When a surface Mg atom (bonded to 5 O, and to Cl of the adsorbate; 0.1 Å above the adsorbate-free surface's top heavy atom; one of 4 alike) beside intact adsorbed SiCl4 on bare MgO(100) (coverage 0.71 per nm²) is calculated with r2SCAN on r2SCAN+rVV10 geometries (remark: a bond of the surface opens), the Bader charge of Mg (ground state) is 1.68 e and the Bader charge of Mg (with the core hole, counting its charge) is 2.27 e.